CsAc5Bi4S2 (P-3m1, No. 164) was studied in optB86b-vdW, where its ΔE_f equals -1.34 eV/atom.
AuSb2 (Pa-3, No. 205) was studied in the RPA on formation and cohesion (on PBEsol's orbitals), where its cohesive energy in the random-phase approximation equals 2.92 eV/atom and its RPA formation energy equals -0.05 eV/atom. In the lab, it shows a formation enthalpy of -4.65 kcal/mol (298 K).